Calculated properties

* ZnMg<sub>2</sub>P<sub>2</sub> in #156: r2SCAN calculated band gap 1.37 eV
* TiNbC2 in P63/mmc: PBEsol logarithmic mean energy of the phonons that couple 31.8 meV, London penetration depth without defects 71 nm, coherence length without defects 11 nm, spread of the superconducting gap over the Fermi surface 17 %, product of λ and the phonons' mean square energy 1790 meV²
* Rb2Au in Fm-3m: r2SCAN least plasma energy over polarisations 1.88 eV, share of sunlight that a flat surface absorbs 64 %, plasmonic quality −ε1/ε2 at 633 nm 0.66, reflectance at 633 nm 50 %, transmittance of daylight through a film 10 nm thick 82 %
* PtAs2 in Pa-3: r2SCAN density 10.56 g/cm³, energy above competing phases -328 meV/atom, cohesive energy 4.40 eV/atom [measured: density 10.5 g/cm³ (sperrylite, mineral, specific gravity)]